Calculated properties

GFN1-xTB (tight binding) gives B substituting for Si (site 4 of 4) in SnSi4Ge5 (space group Cm) (1 in 12) a mean density of states in a window of roughly ±0.4 eV centred on EF of 0.142 states/eV per atom. DFT (LDA) predicts that a neutral vacancy on the Nb sublattice (4-fold site) in Nb₅Ge₃ (space group #69) (32-atom supercell) has a mean density of states in a window of roughly ±0.4 eV centred on EF of 0.456 states/eV per atom. PW91 gives SnSiGe₂ (space group #115) a mean density of states in a window of roughly ±0.4 eV centred on EF of 0.058 states/eV per atom and an enthalpy of mixing ΔH_mix from the F4̄3m end members SiGe and SnGe of 45.85 meV atom⁻¹. GFN1-xTB (tight binding) predicts that R8 Ge has a mean density of states in a window of roughly ±0.4 eV centred on EF of 0.146 states/eV per atom. DFT (r2SCAN) predicts that neutral Nb on the In site in InAlNb₆ (space group #200) (32-atom supercell) has a mean density of states in a window of roughly ±0.4 eV centred on EF of 1.133 states/eV per atom. DFT-PBE gives a neutral vacancy on the Se sublattice (4-fold site) in lacunar spinel Nb₄GaSe₈ (26-atom supercell) (remark: doubtful) a mean density of states in a window of roughly ±0.4 eV centred on EF of 0.427 states/eV per atom. DFT-PBE predicts that Ag3Pt (space group Pm-3m) has a mean density of states in a window of roughly ±0.4 eV centred on EF of 0.296 states/eV per atom and a ΔH_mix from the Fm3̄m end members Ag and Pt of 9.973 meV atom⁻¹. r2SCAN+rVV10 predicts that Ba substituting for Th in CaBe2Ge2-type Ni₂ThP₂ (12.5% Ba doping) has a mean density of states in a window of roughly ±0.4 eV centred on EF of 0.389 states/eV per atom. DFT-PBE gives O substituting for N in NbTaN₂ (space group #174) (1/18 substitution) a mean density of states in a window of roughly ±0.4 eV centred on EF of 0.164 states/eV per atom. PBE+D3(BJ) gives HfSeTe (space group #156) a mean density of states in a window of roughly ±0.4 eV centred on EF of 0.231 states/eV per atom. rSCAN predicts that neutral Co on the Ni site in Al₄NiCoRu₂ (space group #166) (32-atom supercell) has a mean density of states in a window of roughly ±0.4 eV centred on EF of 0.242 states/eV per atom. DFT (r2SCAN) gives neutral O at an interstitial site in MoNbS₄ (space group #187) (biaxially strained by +3% in the (0001) plane, cell of 24 atoms) a mean density of states in a window of roughly ±0.4 eV centred on EF of 0.281 states/eV per atom. DFT-PBEsol predicts that a neutral vacancy on the Ge sublattice (next to 3 Si and 1 Sn) in SnGeSi (space group #156) (24-atom supercell) has a mean density of states in a window of roughly ±0.4 eV centred on EF of 0.292 states/eV per atom. DFT-PBE predicts that RuHfSr₂O₆ (space group #87) (remark: doubtful: the average over energy may be far from the value at the Fermi level itself, and can even change the other way) has a mean density of states in a window of roughly ±0.4 eV centred on EF of 0.283 states/eV per atom and a spin polarization near the Fermi level of -70.69 %. DFT-PBE predicts that neutral H at an interstitial site in Ir₂TiWO₈ (space group #71) (24-atom supercell) has a mean density of states in a window of roughly ±0.4 eV centred on EF of 0.279 states/eV per atom. DFT-PBEsol gives InBNSb (space group #156) a mean density of states in a window of roughly ±0.4 eV centred on EF of 0.144 states/eV per atom.